Computed values

At the HSE06 on r²SCAN+rVV10 geometries level, the 180° domain wall on (11-20) in wurtzite ZnO (the armchair inversion boundary, at +1% biaxial strain across the polar axis) (remark: not checked against measurements) shows a domain wall energy per unit area of 157 mJ/m² and a domain-wall migration barrier per unit area of 115.8 mJ/m².

At the r2SCAN level, the 180° domain wall on (010) in polar orthorhombic (Pca21) Hf0.5Zr0.5O2 (with the tetragonal pattern reversed and the polar layers in register, which is locally Pbca, cations ordered in planes that alternate along c, at +2% biaxial strain across the polar axis) (remark: not checked against measurements) shows a domain wall energy per unit area of 36 mJ/m², a wall-migration energy barrier for a single step of the entire wall, with O moving across the cation plane of 245.8 mJ/m² and a polarization change across the domain wall, with oxygen crossing the cation plane of 145.3 μC cm⁻².